Task: estimate the Boltzmann equation in the hybrid HSE06, with Hg's mass set to 112.4 result for orthorhombic Cd₂HgS₃ [Imm2] (temperature: 300, mass of: Hg, mass: 112.4).
Answer: coherence fraction κ_C/κ_L at 300 K (HSE06 phonon BTE, one element's mass changed) 2.52 %, HSE06-BTE ratio of four-phonon to total scattering for heat-conducting modes at T = 300 K, with the mass of one atomic species altered 38.3 %, Λ_50% of κ_L accumulation (300 K, BTE, HSE06, one element's mass changed) 75.0 nm, κ_L along a at 300 K (HSE06 BTE, one element's mass changed) 4.95 W/m·K, κ_ph,b (300 K, HSE06 BTE, modified mass for one atomic species) 4.68 W/m·K and c-axis κ_L at 300 K (HSE06, phonon BTE, one element's mass modified) 4.98 W/m·K

Task: estimate the PBE0 result for triclinic S12A7 [P1].
Answer: electronic dielectric constant 2.56, min ω_opt(Γ) 56 cm⁻¹ and highest zone-centre phonon wavenumber with the longitudinal-optical (LO) correction 916 cm⁻¹

Q: What does r²SCAN give for the (20-21) surface of Ta3SiN2 [P63/mmc]?
A: The surface energy γ is 1.5 J/m^2.

Task: estimate the HSE06 result for Bi4O4Se3 [Cm].
Answer: calculated smallest direct gap 1.56 eV

Task: estimate the Boltzmann equation in r²SCAN result for chalcopyrite CuAlSe2 [I-42d].
Answer: coherence fraction κ_C/(κ_P + κ_C) at 300 K from r2SCAN BTE calculations 1.96 %, ratio of maximum to minimum directional lattice thermal conductivity at 300 K from the Boltzmann transport equation with the r2SCAN functional 1.09, κ_lat along the lowest-conductivity axis (T = 300 K, BTE, r²SCAN) 5.56 W/m·K, mean fractional phonon linewidth ⟨Γ/ω⟩ at T = 300 K from r²SCAN 1.7 % and avg. lattice thermal conductivity (LTC) at 300 K with the r2SCAN meta-GGA 5.72 W/m·K

Q: What does r²SCAN+rVV10 give for tetragonal InCd₂AgSe₄ [I4̄2m]?
A: The electron DOS mass is 0.08 m₀, the density of states effective mass of holes m_dh is 0.80 m₀, the smallest splitting between the lowest and next conduction bands near the conduction band minimum is 2.26 eV, the m*_e along the lightest axis is 0.08 m₀, the electron effective mass in the heaviest direction is 0.09 m₀ and the energy of the lowest opposite-spin conduction state above the conduction band minimum is 0.00 eV.

Task: estimate the r²SCAN result for orthorhombic NbSb [Cmcm].
Answer: heat of formation -0.3 eV per atom

Task: estimate the r²SCAN result for monoclinic Zn₂Sr₃P₄ [C2/m].
Answer: net spin moment 0.0 Bohr magnetons per atom

Q: What does r²SCAN give for grossite (monocalcium dialuminate)?
A: The optical dielectric constant calculated with r2SCAN is 2.68.

Task: estimate the r²SCAN+U result for a (1 1 1̄) slab of monoclinic potassium orthotungstate [C2/m].
Answer: surface energy γ 0.3 J/m^2

Q: What does r²SCAN give for Sr3Ga2O6 [R-3]?
A: The calculated density is 4.64 g/cc, the energy above the lowest-energy combination of other phases is 45 meV per atom and the E_coh per atom is 5.18 eV per atom.

Q: What does r²SCAN give for Mg3Pt12Sb [P4/mmm]?
A: The heat of formation is -0.5 eV per atom.